First-principles data

formula, case, functional, remark, result
amorphous indium gallium zinc oxide with an atomic ratio of In:Ga:Zn = 1:1:4, "Zn atom (bonded to 4 O; 3.49 Å from the defect) at an O vacancy (charge +2; the missing O was bonded to 2 Ga and 1 Zn; nearest metals Zn at 2.6 Å, Ga at 3.0 Å, Zn at 3.1 Å, Ga at 3.1 Å and In at 3.1 Å)", LAK on r2SCAN geometries, such values missed their lab check; a learned potential made the glass; includes a lasting rearrangement of the glass, quadrupole coupling C_Q of ⁶⁷Zn 26.2 MHz
the gas-phase dissociation MoO2Cl(OEt) → MoO2(OEt) + Cl, -, CCSD(T)//ωB97X-D3(BJ), not checked against measurements; some of this molecule's thresholds have a large triples correction, bond dissociation energy at 0 K 4.28 eV
bare Ru(0001) slab, "N atom (in C6H18N3Ti; bonded to 2 C and Ti, and to Ru of the surface; one of 2 alike) of the adsorbed product of the step Ti(NMe2)4 → Ti(NMe2)3* + NMe2*, surface coverage 0.99 nm⁻²", PBEsol ΔSCF on r2SCAN+rVV10 geometries, "its lab check passed, but had no case like this; the product may have lower forms", "core-level N 1s binding energy (from the Fermi level, calibrated to one measured line) 398.64 eV"
otherwise H-covered 4H-SiC(0001), "reaction SiH2(g) + CH3* → CH2(SiH3)* (insertion in a surface bond) at a surface Si atom, H adsorbed on a neighbouring Si atom, 0.98 nm² slab cell", RPBE//r2SCAN+rVV10, not checked against measurements; a structure isn't fully relaxed, adsorption energy before reaction (negative if bound) -0.02 eV; reaction energy (from the separated reactants to the product) -1.90 eV
W(110) (clean surface), "reaction Hf(NEtMe)4 → C12H31HfN4* + H* (by C-H scission; Hf(NEtMe)4 = tetrakis(ethylmethylamido)hafnium) at a full inhibitor layer of butylphosphonic acid (bound by BuPO3H2 → PC4H10O3* + ½ H2; 5.4 per nm²), less one molecule per cell,, A = 1.48 nm² per cell", rev-vdW-DF2//r2SCAN+rVV10, not checked against measurements; a higher saddle may lie on the way; an unconfirmed saddle; the reference layer relaxed to a lower form, "transition-state energy (relative to the separated reactants) 2.33 eV; activation barrier (from the adsorbed state) 2.94 eV; shift of the transition-state energy by the inhibitor (inhibited less uninhibited surface, each at its best site) 5.16 eV"
"Si(100)-p(2×2) (clean, buckled dimers)", "O atom (in C6H15O3Si; bonded to C and Si, and to Si of the surface) of reacted Si(OEt)4 (split into C6H15O3Si (on Si) and C2H5O (on Si)), surface coverage 0.85 nm⁻²", HSE06 ΔSCF on r2SCAN+rVV10 geometries, "its lab check passed, but had no case like this; other products may be lower", "core-level O 1s binding energy (from the vacuum level of the adsorbate-free surface, calibrated to one measured line) 539.13 eV"
surface-hydroxylated (0001) α-Al2O3 (areal density of bridging OH = 15.3 nm⁻²), "C atom (in CH3AlCl; bonded to 3 H and Al) of the adsorbed product of the step O-H* + AlMe2Cl → O-AlMeCl* + CH4, surface coverage 0.73 nm⁻²", HSE06 ΔSCF on r2SCAN+rVV10 geometries, "its lab check passed, but had no case like this; the product may have lower forms", "core-level C 1s binding energy (from the vacuum level of the adsorbate-free surface, calibrated to one measured line) 287.23 eV"
gas-phase reaction HfCl → Hf + Cl, -, PBE0-D3(BJ), spin-orbit coupling is treated only roughly, Hf-Cl distance to the leaving ligand in the reactant 2.286 Å; total Wiberg-Mayer bond order to the leaving ligand 1.22; relaxed force constant of the bond that breaks 249 N/m; Bader charge on the leaving ligand in the reactant -0.64 e; electronic dissociation energy to unrelaxed fragments 489 kJ/mol
aluminum antimonide (AlSb), "point defect N_Sb, charge state 0, 1×10²⁰ defects per cm³", PBEsol (partly with r2SCAN force constants) + T-matrix and Boltzmann transport, the same calculation in r2SCAN missed its lab check, mean phonon-defect scattering rate from the force-constant change alone (0.5 THz) 0.016 ns⁻¹; mean phonon-defect scattering rate from the force-constant change alone (1 THz) 0.89 ns⁻¹; mean phonon-defect scattering rate from the force-constant change alone (1.5 THz) 16 ns⁻¹; mean phonon-defect scattering rate from the force-constant change alone (2 THz) 100 ns⁻¹; mean phonon-defect scattering rate from the force-constant change alone (3 THz) 140 ns⁻¹
amorphous In-Ga-Zn oxide (In:Ga:Zn = 2:1:1), "In atom (bonded to 5 O at 2.07 to 2.48 Å), defect-free, quenched sample 6", HSE06 on r2SCAN geometries, "such values missed their lab check, which had only other elements; a learned potential made the glass; the sign means little, as η is near 1", quadrupole coupling C_Q of ¹¹⁵In 240 MHz
the gas-phase abstraction Ga(CH3)3 + OH → Ga(CH2)(CH3)2 + H2O, -, CCSD(T)//ωB97X-D3(BJ), -, reaction enthalpy at 298 K -81.1 kJ/mol
rutile (titanium dioxide), "H_i–H_i, charge 0, spin 1, about C1 symmetry, nucleus: H with 1 O at 0.98 Å and 1 Ti at 2.38 Å, part of the defect, 4.92 Å from the atom with the most spin", r2SCAN on HSE06 geometries, -, isotropic ¹H hyperfine coupling a 0.02 MHz; axial ¹H hyperfine coupling b (A∥ = a + 2b) 0.93 MHz; net spin on the atom (in its Voronoi cell) 0.001 electrons
layered hexagonal (held flat) Al0.67Sc0.33N with Hf on 6.25% of the cation sites and compensating vacancies on 2.08% of the cation sites, "stress-free, one quasi-random Al28Sc16Hf3N48 cell", r2SCAN+rVV10, -, mean Bader charge of Al 2.51 e; mean Bader charge of Sc 1.88 e; mean Bader charge of Hf 2.34 e; mean Bader charge of N -2.24 e
gaseous Ir(MeCp), -, ωB97X-D3(BJ), -, dipole moment 0.50 D
neutral Cr atom interacting with a neutral Fe atom in vacuum, "lowest-energy state found, separate α and β spatial orbitals", scalar-relativistic r2SCAN, -, expectation value of S² (0.2 Å apart) 2.00; expectation value of S² (0.25 Å apart) 0.55; expectation value of S² (0.3 Å apart) 0.39; expectation value of S² (0.35 Å apart) 0.00; expectation value of S² (0.4 Å apart) 0.00; expectation value of S² (0.45 Å apart) 2.01
amorphous Ta2O5 with 4.7 OH/nm², "reaction Ru(tmm)(CO)3 → Ru(tmm)(CO)2* + CO (Ru(tmm)(CO)3 = tricarbonyl(trimethylenemethane)ruthenium), A = 1.27 nm² per cell", r2SCAN+rVV10, one patch of a glass that a learned potential made; the slab has a lower form, Bader charge of the reacting O atom at the transition state -1.23 e; Bader charge of the reacting Ru atom at the transition state 0.92 e; Bader charge of the reacting C atom at the transition state 1.15 e